Calculated properties

At the r2SCAN meta-GGA level, Sc3Cu4Sn4 [Immm] shows a CIELAB lightness L* of 78, an a* value of 0.00, a b* value of 0.00 and a chroma C* of 0.00.